DFT results

We ran DFT-r2SCAN on Mn22GeC6 in P-1, No. 2 and found that its calculated band-gap energy is 0.00 eV.
When HfMnAu4 in C2/m, No. 12 is calculated with DFT-r2SCAN, the calculated band-gap energy is 0.00 eV.
When Y3NiPd in C2/m, No. 12 is calculated with DFT-r2SCAN, the calculated band-gap energy is 0.00 eV.
We ran DFT-r2SCAN on Zr2GeSiS2 in P-4m2, No. 115 and found that its calculated band-gap energy is 0.00 eV.